Simulation summary

sapphire (alumina), tantalum on the aluminum site (TaAl), net spin 2 μB at charge 0 and 3 μB at charge -1 / HSE (remark: such energies were too low in their lab check) / vertical emission energy if radiative (electron capture at charge 0) 0.27 eV / vertical photoionization energy (electron release from charge -1) 2.47 eV / vertical emission energy if radiative (hole capture at charge -1) 5.65 eV / vertical photoionization energy (hole release from charge 0) 7.85 eV
3C-silicon carbide (F-43m), boron on the carbon site (BC), net spin 2 μB at charge +1 and 1 μB at charge 0 / HSE (remark: such energies were too low in their lab check) / vertical emission energy if radiative (electron capture at charge +1) 1.68 eV / vertical photoionization energy (hole release from charge +1) 0.55 eV
zinc-blende GaAs (F-43m), Pd on Ga's site, net spin 2 μB at charge -1 and 1 μB at charge -2 / DD-r2SCAN (remark: the spin is unsure; such values missed their lab check) / vertical emission energy if radiative (electron capture at charge -1) 0.08 eV / vertical photoionization energy (electron release from charge -2) 0.37 eV / vertical emission energy if radiative (hole capture at charge -2) 0.98 eV / vertical photoionization energy (hole release from charge -1) 1.27 eV
monoclinic hafnium oxide (P2₁/c), titanium–nitrogen defect pair (Ti_Hf–Nᵢ), net spin 0 μB at charge +3 and 1 μB at charge +2, in a metastable form at charge +2 / HSE (remark: it has rearranged away from the named sites; such energies were too low in their lab check) / vertical emission energy if radiative (electron capture at charge +3) 1.44 eV / vertical photoionization energy (electron release from charge +2) 3.58 eV
diamond cubic silicon, bismuth–nitrogen defect pair (Bi_Si–Nᵢ), net spin 1 μB at charge +1 and 0 μB at charge 0 / r²SCAN (remark: such energies were too low in their lab check) / vertical emission energy if radiative (electron capture at charge +1) 0.31 eV / vertical photoionization energy (hole release from charge +1) 0.47 eV